At the r2SCAN meta-GGA level, LaNi2 (P6/mmm, #191) shows a density of 7.41 g/cm3, a cohesive energy Ec of 4.68 eV atom⁻¹ and a total DOS at the Fermi energy of 0.439 per eV per atom.